Computed values

amorphous SiO2 with 4.1 OH per nm², band of the Si-O stretch of OH bonded to Si (mixed with the motion of the slab's own bonds; 3 modes per cell) at the reacting site before the step O-H* + Si(nPr)(OMe)3 → O-Si(nPr)(OMe)2* + MeOH, 1.5 nm² cell / r2SCAN+rVV10 (remark: one small patch, and a learned potential made the glass; less sure, as it couples to atoms that were held) / share of the named motion in the band 67 %
clean Si(111)-2×2 with adatoms, band of the twist of SiH2 bonded to C and Si (mixed with the rock of CH3 bonded to Si; one mode per cell) at the reacting site after the step SiH3CH3(g) → SiH2CH3* + H* (at an adatom and the nearest rest atom (bare Si and bare Si)), in-plane cell area of 1.5 nm² / r2SCAN+rVV10 (remark: the product may have lower forms) / share of the named motion in the band 70 %